{"formula": "(100) surface of copper carrying 3.9 I per nm² on the terrace", "case": "etch step *CuI + *I → CuI2(g) (the Cu is an adatom, and takes I from the terrace), lateral cell area of 1.01 nm²", "xc": "r²SCAN+rVV10", "remark": "not checked against measurements; the open-shell product is less sure", "overall barrier including desorption (largest rise from any state to a later one) [eV]": 3.88}
{"formula": "Si(100)-(2×1), with one H on each dimer atom", "case": "reaction Si-H* + Hf(NEtMe)4 → Si-Hf(NEtMe)3* + HNEtMe (ligand exchange on a hydrogen-ended surface), 1.18 nm² cell", "xc": "RPBE//r²SCAN+rVV10", "remark": "not checked against measurements; a lower path may exist", "overall energy barrier including desorption (largest rise from any state to a later one) [eV]": 1.62}
{"formula": "F migration toward the Al/Sc-terminated (111) face of Al3Sc from just beneath it", "case": "F coverage 1.1 nm⁻², lowest-energy subsurface site (depth ≤ 2.15 Å) → lowest-energy adsorption site", "xc": "RPBE on rescaled rev-vdW-DF2 geometries", "remark": "not checked against measurements", "energy barrier for the entire pathway, neglecting zero-point vibrational energy [eV]": 0.08}
{"formula": "(01-12) surface of α-AlF3 at its hexacoordinate site", "case": "ligand transfer F* + SiCl4 → Cl* + SiFCl3, which hands Cl to a top Al atom (originally bonded to 6 F; already with 2 Cl in place of as many F), lateral cell area of 1.92 nm²", "xc": "RPBE//r²SCAN+rVV10", "remark": "r2SCAN+rVV10 missed its lab check on barriers; other bonds change too; the ligand ends on another atom; the products lie above the transition state; the saddle covers only part of the step", "overall barrier including desorption (largest rise from any state to a later one) [eV]": 1.51}
{"formula": "clean GaN(10-10)", "case": "etch step *Ga + *NH2 + HF(g) → *Ga-F + NH3(g) (HF turning NH2 into NH3; once the site has reacted with 2 HF), periodic slab with a lateral area of 0.99 nm²", "xc": "rev-vdW-DF2//r²SCAN+rVV10", "remark": "not checked against measurements; a better way to the gas may need less", "overall energy barrier (largest increase from any state to a subsequent one, including desorption) [eV]": 2.50}
{"formula": "outward diffusion of H at the Ru(0001) surface", "case": "the most weakly bound atom of an adsorbed layer of 10.5 H atoms/nm² (6 per cell), with the others left on the surface, from its most stable site 2.15 to 4.3 Å deep to that up to 2.15 Å deep", "xc": "r²SCAN+rVV10 on rescaled rev-vdW-DF2 geometries", "remark": "not checked against measurements", "energy barrier for the entire pathway, neglecting zero-point vibrational energy [eV]": 0.68}
{"formula": "outward diffusion of F at the Si-terminated Mo3Si(110) surface", "case": "1.5 F atoms/nm², from its most stable site up to 2.15 Å deep to that on the surface", "xc": "rev-vdW-DF2", "remark": "not checked against measurements; the saddle leads to a state with a displaced host atom", "energy barrier for the entire pathway, neglecting zero-point vibrational energy [eV]": 0.14, "zero-point energy correction to the barrier [eV]": -0.03, "prefactor of the rate constant at 300 °C [s⁻¹]": 8.6e+12}
{"formula": "C migration toward the Al/Co-terminated (110) face of CoAl from just beneath it", "case": "1.5 C/nm², most stable site at 2.15–4.3 Å depth → most stable site at depth ≤ 2.15 Å", "xc": "BEEF-vdW on rescaled rev-vdW-DF2 geometries", "remark": "not checked against measurements; a whole plane shifted sideways, so it may depend on the slab's size", "energy barrier for the entire pathway, neglecting zero-point vibrational energy [eV]": 0.70}